Q: What does r2SCAN+rVV10 give for a short-circuited TaC(001)/Hf₀.₅Zr₀.₅O₂(001)/TaC(001) heterostructure with Hf₀.₅Zr₀.₅O₂ in the polar orthorhombic phase (Pca2_1) (8 cation planes thick, ordered alloy, rock-salt TaC strained to fit the film, abrupt single-domain model, polarization counted from cubic fluorite, at the interface that the polarization points away from) (remark: not checked against measurements; the electrode is strained by up to 5.3%; the film reconstructed here)?
A: The Zr(film)–C(electrode) contacts per unit interface area is 3.8 per nm², the d_min(Zr_film–C_electrode) is 2.66 angstrom, the average Zr(film)–C(electrode) contact distance is 2.81 angstrom, the Hf(film)–Ta(electrode) contacts per unit interface area is 15.1 per nm², the d_min(Hf_film–Ta_electrode) is 3.22 angstrom and the average Hf(film)–Ta(electrode) contact distance is 3.50 angstrom.